Calculated properties

| Formula | Space group | Case | Functional | Remark | Electron effective mass [m_e] | observed |
|---|---|---|---|---|---|---|
| GeSi3 | P3m1 | -1.6% (0001) biaxial strain | WC | - | 0.23 | - |
| InAlP2 | P3m1 | - | PBEsol | - | 0.35 | - |
| YAlN2 | P3m1 | - | PBEsol | - | 0.25 | - |
| CaAl2Si2-type BaMg2As2 | P-3m1 | - | GLLB-SC | - | 0.39 | - |
| AlBN2 | P3m1 | - | WC | - | 0.49 | - |
| BN | F-43m | +1.2% uniaxial strain along [110] | WC | - | 0.38 | - |
| Ba3SrN2Br2 | Pm | - | PBEsol | doubtful | 0.60 | - |
| ZnTe | F-43m | -1% biaxial strain in the (001) plane | LAK | - | 0.12 | unstrained ZnTe (F-43m): electron mass = 0.124 m_e (conduction band edge) |